First-principles data

crystal, symmetry, system, theory, remark, result
isolated neutral K–In atom pair, -, "lowest electronic state found, relative to the separated-atom limit", scalar-relativistic Hartree-Fock, not checked against measurements, interaction energy (2 Å apart) 5.522 eV; interaction energy (2.2 Å apart) 3.104 eV; interaction energy (2.4 Å apart) 1.739 eV; interaction energy (2.6 Å apart) 0.967 eV; interaction energy (2.8 Å apart) 0.537 eV; interaction energy (3 Å apart) 0.148 eV
isolated neutral H–B atom pair, -, in the lowest electronic state located, scalar-relativistic r2SCAN, -, energy of the next electron configuration found above the lowest (0.05 Å apart) 0.21 eV; energy of the next electron configuration found above the lowest (0.07 Å apart) 0.42 eV; energy of the next electron configuration found above the lowest (0.1 Å apart) 0.85 eV; energy of the next electron configuration found above the lowest (0.15 Å apart) 0.82 eV; energy of the next electron configuration found above the lowest (0.2 Å apart) 0.14 eV; energy of the next electron configuration found above the lowest (0.25 Å apart) 0.24 eV
HCO* → CO* + H* on Mo(111), -, -, optB88-vdW//rev-vdW-DF2, the same calculation in rev-vdW-DF2 missed its lab check, activation barrier from the adsorbed reactant 0.15 eV
clean W(110), -, "reaction Zr(NMe2)4 → C8H23N4Zr* + H* (by C-H scission; Zr(NMe2)4 = tetrakis(dimethylamido)zirconium) at a full inhibitor layer of acetic acid (bound by AcOH → C2H3O2* + ½ H2; 7.4 per nm²), 1.48 nm² surface unit cell", optB88-vdW//r2SCAN+rVV10, "not checked against measurements; the inhibitors move aside, over an unknown barrier", "transition-state energy (relative to the separated reactants) 2.03 eV; activation barrier (from the adsorbed state) 2.82 eV; shift of the transition-state energy by the inhibitor (inhibited less uninhibited surface, each at its best site) 5.12 eV; reaction energy (from the separated reactants to the adsorbed products) 0.83 eV"
"In-Ga-Zn oxide (amorphous, 10:1:1 metal atomic ratio)", -, "O atom (bonded to 3 In and 1 Zn; 3.10 Å from the defect) at an O vacancy holding one H (charge -1; as H on metal; the missing O was bonded to 3 In; nearest metals Ga at 1.6 Å, In at 2.1 Å, In at 2.1 Å, In at 2.2 Å and In at 3.9 Å)", HSE06 on r2SCAN geometries, "such values missed their lab check; a learned potential made the glass; it may ionize in a larger cell; metals trap two of the electrons, and in HSE06 such forms are almost never as stable as charge +1", quadrupole coupling C_Q of ¹⁷O 2.52 MHz
methylated amorphous SiO2 with 2.8 × 10¹⁴ Si-CH3/cm² and 1.4 × 10¹⁴ OH/cm² (SiOCH model), -, "reaction C-H* + RuO4 → C-(RuO4·H)* at a full inhibitor layer of butyltrihydroxysilane (bound by Si(nBu)(OH)3 → SiC4H11O3* + H*; 2.8 per nm²), 1.45 nm² surface unit cell, gas-phase pressure of 10 Pa", transition-state theory on rev-vdW-DF2//r2SCAN+rVV10, not checked against measurements; an unconfirmed saddle; one patch of a glass that a learned potential made; the slab may have a lower form; with estimated vibrations, log10 of the rate constant of the reaction from the adsorbed state in s⁻¹ (250 °C) -1.9
diamond cubic Si, Fd-3m, "Mn_i center, charge 0, spin 3/2, about C3v symmetry, nucleus: Si with 4 Si at 2.35 to 2.36 Å, 5.94 Å from the atom with the most spin, mean of 3 alike", PBEsol on HSE06 geometries, -, net spin on the atom (in its Voronoi cell) 0.004 electrons
Cl⁻ production by DEA to gas-phase SnCl2(NH2) with SnCl(NH2) as the neutral fragment, -, -, ωB97M-V//ωB97X-D3(BJ), not checked against measurements, thermochemical threshold energy at 0 K -1.66 eV
hexagonal Ag5Sr, P6/mmm, "single-crystalline, (0001) top surface, in-plane current with I ⟂ [11-20], specularity parameter p = 0 at all surfaces", r2SCAN + a Boltzmann size-effect model, not checked against measurements; its bulk resistivity comes from a calculation that missed its lab check, thin-film resistivity at 295 K (5 nm thick) 21.8 μΩ cm; thin-film resistivity at 295 K (10 nm thick) 16.5 μΩ cm; thin-film resistivity at 295 K (20 nm thick) 13.4 μΩ cm
an adlayer of atomic F on Al/Ni-terminated NiAl(110), -, 0.94 nm² cell, optB88-vdW//rev-vdW-DF2, not checked against measurements, "mean formation energy per adsorbate (1.1 per nm², against F2(g)) -3.81 eV"
zinc-blende GaAs, -, "As_Ga–H_i pair, most favourable atomic arrangement for each defect charge", r2SCAN, -, "relaxation volume (charge -1, Fermi level at the valence band top) 14.6 Å³; relaxation volume (charge -1, Fermi level at the conduction band bottom) -3.2 Å³; slope of the formation energy with tensile biaxial strain in the (001) plane (charge -1, Fermi level at the valence band top) -75 meV/%; slope of the formation energy with tensile strain under uniaxial stress along [110] (charge -1, Fermi level at the valence band top, minimum over orientations) -41 meV/%; slope of the formation energy with tensile strain under uniaxial stress along [110] (charge -1, Fermi level at the valence band top, maximum over orientations) -33 meV/%"
"capacitor at V = 0 (film: wurtzite Al0.75Sc0.25N (0001), both electrodes: NiSi2 (111) with Si termination)", -, "8 cation planes thick, ordered alloy with zigzag chains of the rarer cation, fluorite-type NiSi2 strained to fit the film, abrupt single-domain model", RPBE on r2SCAN+rVV10 geometries, the same calculation in r2SCAN+rVV10 missed its lab check; includes any change in the interface's bonding, change in the electron barrier on polarization switching (pointing away from the electrode minus toward it) 0.08 eV
gas-phase dissociative electron attachment e⁻ + tmeda → (CH3)2NCHCH2N(CH3)2 + H⁻, -, parent molecule: tetramethylethylenediamine, ωB97M-V//ωB97X-D3(BJ), not checked against measurements, thermochemical threshold energy at 0 K 3.00 eV
a 3-atom Mn cluster on monolayer h-BN, -, unreacted with the surface, r2SCAN+rVV10, this method missed its lab check, energy of the heaped or upright form less the flat-lying form 0.35 eV
"lone vanadium adatom on suspended monolayer 1H-MoS2 with one Mo and three of its coordinating S atoms missing, cut from the upper surface", -, -, r2SCAN+rVV10, not checked against measurements; the top is a crossing of two electronic states; leaving the opening costs more, barrier to pass through the sheet from where it lands (from above) 0.13 eV; barrier to pass through the sheet from where it lands (from below) 0.32 eV
Si28B6P4O75 model of BPSG with three B and two P for every 14 Si, -, "reaction B-O + HCl → B-Cl + H-O of one molecule with one B-O bond, for one 1.37 Å B–O bond chosen for a low-energy transition state, attacked B bonded to 3 O, leaving O bonded to 1 B and 1 Si with a bond angle of 127°", transition-state theory on r2SCAN+rVV10, not checked against measurements; the glass is a bond-switching model; the attacked bond doesn't fully break; no tunnelling or back reaction, "log10 of the prefactor in s⁻¹ (including the zero-point term, 25 °C) 13.4; log10 of the rate constant in s⁻¹ (once the molecule is beside the bond, 400 °C) 5.8; log10 of the rate per bond in s⁻¹ (in equilibrium with the gas at 1 bar, 400 °C) 0.1; log10 of the prefactor in s⁻¹ (including the zero-point term, 400 °C) 12.9; log10 of the rate constant in s⁻¹ (once the molecule is beside the bond, 900 °C) 8.7; log10 of the rate per bond in s⁻¹ (in equilibrium with the gas at 1 bar, 900 °C) 2.6"
the reaction Al(Me-amd)I2* → AlI2* + Me-amd* on Al-terminated θ-CuAl2(001), -, "Me-amd: N,N'-dimethylacetamidinate", RPBE//rev-vdW-DF2, this method puts whole depositions too far uphill, reaction energy (each species adsorbed separately) -0.72 eV
the aqueous cleavage of the Si-N bond of Si(NH2)3-N(SiH3)2 (a cluster model of silicon nitride) by acid hydrolysis with H3O⁺, -, "3 further explicit waters, etchant at 1 mol/L, associative path", ωB97M-V/SMD//B3LYP-D4, "this method missed its lab check; the change with temperature is unreliable; probably overstates the barrier, as another protonated group would leave first; ωB97M-V's Si-N barriers are far below those from measured etch rates", "Gibbs energy barrier at 80 °C (largest rise from the reactants or any minimum reached first) 82.0 kJ/mol; log10 of the Eyring rate per bond in s⁻¹ (80 °C, 1 mol/L of etchant) 0.7; Gibbs energy barrier at 160 °C (largest rise from the reactants or any minimum reached first) 84.8 kJ/mol; log10 of the Eyring rate per bond in s⁻¹ (160 °C, 1 mol/L of etchant) 2.7"
a-In-Ga-Zn-O (In:Ga:Zn = 1:3:2) containing an O_i defect, -, -, HSE06 (relaxed in HSE06), "a learned potential made the glass; not checked against measurements, and a related check on crystals missed", standard deviation over sites of the effective correlation energy U 0.29 eV
underdense amorphous InGaZnO4 of density 4.75 g/cm³, -, "Ga atom (bonded to 5 O; to 4 O without the defect; 2.10 Å from the defect) at an O vacancy (charge +2; the missing O was bonded to 1 In, 1 Ga and 1 Zn; nearest metals Ga at 2.1 Å, In at 2.5 Å, Zn at 2.5 Å, In at 3.3 Å and Ga at 3.4 Å)", LAK on r2SCAN geometries, such values missed their lab check; a learned potential made the glass, quadrupole coupling C_Q of ⁷¹Ga -19.1 MHz
the reaction Ni(Cp)* → Ni* + (Cp)* on Ni/Si-terminated NiSi(111), -, -, optB88-vdW//rev-vdW-DF2, this method puts whole depositions too far uphill, reaction energy (each species adsorbed separately) -0.23 eV
"In-Ga-Zn oxide (amorphous, 2:1:1 metal atomic ratio)", -, "In atom (with a share of the trapped electrons; neighbours O at 2.15 and 2.55 Å; H at 2.34 Å; nearest metal Zn at 2.95 Å; 2.34 Å from the defect) at an O vacancy holding one H (charge -1; as H on metal; the missing O was bonded to 1 In, 1 Ga and 1 Zn; nearest metals In at 2.2 Å, In at 2.6 Å, Ga at 3.3 Å, Zn at 3.6 Å and Ga at 3.8 Å)", r2SCAN, "a learned potential made the glass; it may ionize in a larger cell; metals trap two of the electrons, and in HSE06 such forms are almost never as stable as charge +1; includes a lasting rearrangement of the glass", gain of s electrons in the atom's sphere (relative to the same atom without the defect) 0.42
gas-phase dissociative electron attachment e⁻ + GeH3(SMe) → GeH2(SMe) + H⁻, -, -, r2SCAN-D4//ωB97X-D3(BJ), not checked against measurements, thermochemical threshold energy at 0 K 2.59 eV
wet-etch reaction in which aqueous HF2⁻ breaks the Si-Si bond of silicon modeled as a Si(OH)3-SiH3 cluster, -, "3 additional explicit waters, etchant concentration 1 mol/L, associative mechanism, alternative to the lowest-energy path located", PBE0-D3(BJ)/SMD//B3LYP-D4, this method missed its lab check, Gibbs energy barrier at 25 °C (largest rise from the reactants or any minimum reached first) 59.1 kJ/mol
3C-SiC, F-43m, "Co on Si's site, in its lowest form at each charge", DD-r2SCAN, the spin is unsure; not checked against measurements, "relaxation volume (charge -1, Fermi level at the valence band top) 3.8 Å³; relaxation volume (charge -1, Fermi level at the conduction band bottom) 4.1 Å³; slope of the formation energy with tensile biaxial strain in the (001) plane (charge -1, Fermi level at the valence band top, minimum over orientations) -90 meV/%; slope of the formation energy with tensile biaxial strain in the (001) plane (charge -1, Fermi level at the valence band top, maximum over orientations) -48 meV/%; slope of the formation energy with tensile strain under uniaxial stress along [110] (charge -1, Fermi level at the valence band top, minimum over orientations) -48 meV/%; slope of the formation energy with tensile strain under uniaxial stress along [110] (charge -1, Fermi level at the valence band top, maximum over orientations) -25 meV/%"
cleavage of the In–O bond by H3PO4 in water for the In(OH)2(H2O)-OIn(OH)2(H2O) cluster model of In2O3, -, "3 additional explicit water molecules, 1 M etchant, pathway in which the metal first binds the incoming group", PBE0-D3(BJ)/SMD//B3LYP-D4, "this method missed its lab check; includes the metal's uptake of water; the metal may hold too few waters; forms with a further bridge, which can be much lower, were left out", "Gibbs energy of the fourth transition state relative to the separated reactants (In-O breaks, 25 °C) -67.6 kJ/mol; Gibbs energy of the product complex relative to the separated reactants (25 °C) -73.1 kJ/mol"
"NH2/NH-terminated amorphous Si3N4 (4.3 NH2/nm², 4.3 NH/nm²)", -, "reaction N-H* + Ru(EtCp)2 → N-Ru(EtCp)* + EtCpH (Ru(EtCp)2 = bis(ethylcyclopentadienyl)ruthenium) at a full inhibitor layer of acetic acid (bound by AcOH + NH2* → C2H3O2* + NH3; 4.3 per nm²), less one molecule per cell,, 1.16 nm² surface unit cell", ωB97M-V//r2SCAN+rVV10, not checked against measurements; its edge-sharing tetrahedra may be unusually reactive; one patch of a glass that a learned potential made; the separated products may be too high; the slab has a lower form, reaction energy (from the separated reactants to the separated products) 2.79 eV
In-Zn-O in the amorphous phase (In:Zn at. ratio 5:1), -, "O atom (bonded to 3 In; 3.25 Å from the defect) at an O vacancy holding one H (charge -1; as H on metal; the missing O was bonded to 3 In; nearest metals In at 1.9 Å, In at 2.0 Å, In at 2.4 Å, In at 2.7 Å and Zn at 4.0 Å)", HSE06 on r2SCAN geometries, "such values missed their lab check; a learned potential made the glass; the structure isn't a minimum in HSE06; it may ionize in a larger cell; metals trap two of the electrons, and in HSE06 such forms are almost never as stable as charge +1", quadrupole coupling C_Q of ¹⁷O 5.34 MHz
F occupying the oxygen site in amorphous 3:1:1 In-Ga-Zn oxide, -, "fourfold oxygen site, bonds of 1.96, 2.06 and 2.14 Å to Zn and 2.08 Å to In before defect formation", HISS, a learned potential made the glass; not checked against measurements; one site in one model, "reaction energy of filling the O vacancy (negative if favourable) (from ½F2, charge 0 when empty and +1 when filled, Fermi level at the conduction band minimum) -4.61 eV; reaction energy of filling the O vacancy (negative if favourable) (from ½F2, charge +2 when empty and +1 when filled, Fermi level at the conduction band minimum) -4.98 eV"
"β-Ga2O3:Nb (C2/m, [Nb] = 9.5×10²⁰ cm⁻³, on 2.5% of Ga sites)", -, "periodic array of neutral dopants, site beside 6 O, at the undoped r2SCAN lattice, site symmetry m", r2SCAN, not checked against measurements, mean linear lattice strain if the cell were freed 0.371 %; lattice strain along a if the cell were freed 0.307 %; lattice strain along b if the cell were freed 0.482 %; lattice strain normal to a and b if the cell were freed 0.325 %; linear lattice strain per dopant density 3.90 Å³; computed change in the band gap from the dopants' lattice strain alone -0.088 eV
"zirconium-doped, cation-deficient AlN, hexagonal BN-like polymorph with planarity enforced, 18.8% dopant and 6.25% compensating vacancies on cation sites", -, "zero stress, one Al36Zr9N48 special quasirandom structure (SQS)", r2SCAN+rVV10, not checked against measurements, energy relative to the wurtzite phase 105.8 meV per formula unit
amorphous In-Zn oxide (In:Zn = 1:3), -, "Zn atom (bonded to 4 O; 2.60 Å from the defect) at interstitial H (charge -1; as a hydroxyl; nearest metals Zn at 2.4 Å, Zn at 2.5 Å, Zn at 2.6 Å, Zn at 2.6 Å and Zn at 2.7 Å)", r2SCAN, "such values missed their lab check; a learned potential made the glass; it may ionize in a larger cell; metals trap two of the electrons, and in HSE06 such forms are almost never as stable as charge +1", quadrupole coupling C_Q of ⁶⁷Zn 22.6 MHz; field-gradient asymmetry η 0.44